Computed values

PBEsol predicts that θ-CuAl2 in I4/mcm has a D(E) averaged from about 0.4 eV below to about 0.4 eV above E_F of 0.343 states/eV per atom, a direction-averaged Drude plasma frequency of 8.751 eV, an in-plane Drude plasma frequency of 8.584 eV, an unscreened plasma frequency along c of 9.077 eV, a ρ_0λ averaged over transport directions of 7.526 10⁻¹⁶ Ω m² and a ρλ perpendicular to the c-axis of 7.999 10⁻¹⁶ Ω m².